NpTc2 (I41/amd) was studied in r²SCAN, where its largest atomic moment equals 3.17 μB and its size of the spin polarisation at Fermi level equals 33 %.

Within r2SCAN+U, MnOF (P41212) is found to have a largest atomic moment of 3.41 μB and a magnetisation of 1.44 T.

Within r2SCAN+rVV10, orthorhombic NbFeTe2 (Pmna) (remark: the magnetic order is undecided) is found to have a largest atomic moment of 2.52 μB, a magnetisation of 0.26 T, a size of the spin polarisation at Fermi level of 16 % and a lead of parallel spins over the best other order of 0.0 meV per magnetic atom.

Within r²SCAN, hexagonal Al9Fe2Zr8 (P-6m2) is found to have a largest atomic moment of 2.75 μB, a magnetisation of 0.00 T, a size of the spin polarisation at Fermi level of 0.0 % and a lead of parallel spins over the best other order of -78 meV per magnetic atom.